Calculated properties

Hf2Zr2CN3 [C2/m] (2 + 2 superlattice) was studied in PET-OMat-S (machine-learned potential), where its cell volume per atom equals 12.1 Å³ per atom.